Computed values

r²SCAN run on interstitial F in a non-crystalline In-Ga-Zn mixed oxide (In:Ga:Zn = 3:1:2 by moles of metal), defect charge -1, fluoride anion with In–F bonds of 2.09 Å, 2.30 Å and 2.56 Å (remark: a learned potential made the glass) finished: largest harmonic vibrational wavenumber with only the defect atoms free to move = 437 cm-1, atoms-in-molecules (AIM) charge on that fluorine atom = -0.80 e
r2SCAN ΔSCF on r2SCAN+rVV10 geometries run on hydroxylated α-cristobalite SiO₂(101) (single silanols, 4.9 OH/nm²), surface O atom (bonded to H and Si, and to Hf of the adsorbate; level with the adsorbate-free surface's top heavy atom) beside the adsorbed product of the step Hf-O-H* + SiH3(NiPr2) → Hf-O-SiH3* + HNiPr2 (earlier: HfCl4 binds at O-H and loses Cl as HCl, then H2O replaces the grafted group's Cl with OH, releasing HCl (three times)), adsorbate coverage of 0.61 per nm² (remark: its lab check passed, but had no case like this; the product may have lower forms) finished: binding energy Eb of the oxygen 1s level with respect to the vacuum level of the surface without adsorbates (calibrated to one measured line) = 539.68 eV, ΔEB(O 1s) relative to the substrate line = 1.71 eV, initial-state part of BE(O 1s) − BE(substrate O 1s) = 1.41 eV, O 1s core-level shift from the substrate line (final-state part only) = 0.30 eV
HSE06 run on monoclinic As₂Te₃, Mgᵢ center (remark: a further charge may be stable; a lower state may be missing; this method missed its lab check) finished: highest stable charge state = 2 e
binary-encounter-Bethe (BEB) theory on Hartree-Fock orbitals with an ωB97M-V threshold run on gaseous Ni(C2H4), name: (ethylene)nickel (remark: not checked against measurements; its ionization threshold is unsure; Hartree-Fock's electronic state may differ from DFT's) finished: σ_ion (total, electron impact, 8 eV) = 0.163 Å², σ_ion (total, electron impact, 10 eV) = 0.446 Å², σ_ion (total, electron impact, 12 eV) = 0.858 Å², σ_ion (total, electron impact, 15 eV) = 1.74 Å², σ_ion (total, electron impact, 20 eV) = 3.31 Å², σ_ion (total, electron impact, 30 eV) = 5.72 Å²
optB88-vdW//rev-vdW-DF2 run on TaN(10-11) surface reaction Ta(NH₂)F₂* → Ta(NH)F₂* + H* (ε phase, N-terminated slab) (remark: the same calculation in rev-vdW-DF2 missed its lab check) finished: energy barrier for the surface reaction from the adsorbed initial state = 1.14 eV
rev-vdW-DF2//r2SCAN+rVV10 run on otherwise Cl-covered Ge(001)-2×1, reaction Cl* + H* → HCl(g) (recombinative desorption) at the two atoms of one dimer (Ge-Cl and Ge-H), 2.56 nm² cell (remark: r2SCAN+rVV10 missed its lab check on barriers) finished: forward activation energy = 1.32 eV, reverse barrier from the adsorbed products = 0.22 eV, overall activation energy, largest rise from any state to a later one, with desorption included = 1.53 eV
r2SCAN+rVV10//rev-vdW-DF2 run on adsorbed H₂ on the Si-terminated (111) surface of CoSi₂ at a preadsorbed Si coverage of 16.1 atoms nm⁻², lateral cell area: 1.12 nm² (remark: the same calculation in rev-vdW-DF2 missed its lab check on clean surfaces) finished: Ead (negative = bound) = -0.04 eV, ΔE_ads relative to the clean surface (positive = weaker adsorption) = 0.01 eV
ωB97M-V//ωB97X-D3(BJ) run on reaction WHCl₂(g) → WHCl(g) + Cl(g) (remark: not checked against measurements) finished: bond dissociation energy (BDE) at 0 K = 4.53 eV
transition-state theory on rev-vdW-DF2//r2SCAN+rVV10 run on amorphous HfO₂ with 6.7 OH/nm², reaction O-[C4H12NSi]* + HfCl4 → O-HfCl3* + [C4H12NSi]Cl at a full inhibitor layer of bis(dimethylamino)dimethylsilane (bound by SiMe2(NMe2)2 + H* → SiC4H12N* + C2H7N; 1.7 per nm²), 1.19 nm² periodic slab, gas held at 10 Pa (remark: not checked against measurements; an unconfirmed saddle; one patch of a glass that a learned potential made; with estimated vibrations) finished: lg(r_net / s⁻¹) per site, competing pathways excluded, T = 150 °C = -20.8, lg(r_net / s⁻¹) per site, competing pathways excluded, T = 250 °C = -14.3, lg(r_net / s⁻¹) per site, competing pathways excluded, T = 350 °C = -10.2
HSE06 (partly with r2SCAN force constants) + T-matrix and Boltzmann transport run on 4H-SiC, Na(C) center, 4H polytype, hexagonal C site, charge state +3, Na relaxed off-center, resembling a vacancy-interstitial pair, free-carrier scattering neglected, defect concentration 1×10²⁰ cm⁻³, directionally averaged (remark: the same calculation in r2SCAN missed its lab check on dopants that give free carriers; the defect's scattering is probably a little low; from a small supercell, whose images affect the defect strongly) finished: drop in κ_lat at room temperature = 72 %, additional thermal resistivity at room temperature = 5.5 m K/kW
RPBE//rev-vdW-DF2 run on orthorhombic hafnium silicide (HfSi) (Pnma), (100)-oriented surface, outer planes as cut: Si/Si/Hf/Hf at depths of 0.0/0.6/1.5/2.5 Å, axes: 6.9 × 3.8 × 5.2 Å (remark: not checked against measurements) finished: vacuum work function = 4.8 eV
ωB97M-V//ωB97X-D3(BJ) run on gaseous AlCl2(OSiMe3), name: dichloro(trimethylsiloxo)aluminium finished: Al(3s) character of the attached electron's orbital at the anion's equilibrium geometry = 35 %, Al(3p) character of the attached electron's orbital at the anion's equilibrium geometry = 35 %, Cl(3p) character of the attached electron's orbital at the anion's equilibrium geometry = 16 %, excess-electron MO fraction outside the free atoms' occupied AO shells (optimized anion) = 7 %, r_rms (added-electron orbital, anion at its optimized geometry) = 2.0 angstrom
r²SCAN run on amorphous In-Zn oxide (In:Zn = 2:1), O atom (neighbours In at 2.13 Å (which has 6 O), In at 2.16 Å (4 O), In at 2.20 Å (5 O), In at 2.57 Å (6 O); 2.88 Å from the defect) at an O vacancy holding one H (charge -1; as H on metal; the missing O was bonded to 3 In; nearest metals In at 2.0 Å, In at 2.0 Å, In at 2.2 Å, In at 3.3 Å and In at 3.8 Å) (remark: such values missed their lab check; a learned potential made the glass; the structure isn't a minimum in HSE06; it may ionize in a larger cell; metals trap two of the electrons, and in HSE06 such forms are almost never as stable as charge +1; includes a lasting rearrangement of the glass) finished: electric quadrupole coupling constant C_Q of the O-17 nucleus = 2.78 MHz, η (EFG) = 0.77
r²SCAN run on tetragonal Ta-Pd compound TaPd (P4/nmm) finished: lattice constant a = 3.288 angstrom, c = 6.069 angstrom
LDA run on wurtzite Al0.83Sc0.17N with La on 16.7% of the cation sites, stress-free, one quasi-random Al32Sc8La8N48 cell, single domain (remark: not checked against measurements) finished: elastic constant C11 = 226 GPa, elastic constant C12 = 140 GPa, elastic constant C13 = 115 GPa, elastic constant C33 = 212 GPa, elastic constant C44 = 61 GPa
r2SCAN+rVV10 run on clean Si(111)-2×2 with adatoms, band of the antisymmetric deformation of SiH3 bonded to Si (4 modes per cell) at the reacting site after the step Si2H6(g) → SiH3* + SiH3* (at an adatom and the nearest rest atom (bare Si and bare Si)), A_cell = 1.5 nm² (remark: the product may have lower forms) finished: mean harmonic wavenumber weighted by IR intensity = 932 cm-1, harmonic wavenumber with deuterium substituted for hydrogen = 668 cm-1